Computed values

At the HSE06 on r2SCAN geometries level, a Zn atom (bonded to 4 O; 2.96 Å from the defect) at an O vacancy holding one H (charge +1; as H on metal; the missing O was bonded to 1 In and 2 Ga; nearest metals Ga at 1.7 Å, In at 2.2 Å, Ga at 2.5 Å, Zn at 3.0 Å and Ga at 3.5 Å) in low-density non-crystalline InGaZnO4 (mass density 5.53 g/cm³) (remark: such values missed their lab check; a learned potential made the glass) shows a quadrupole coupling C_Q of ⁶⁷Zn of -15.2 MHz.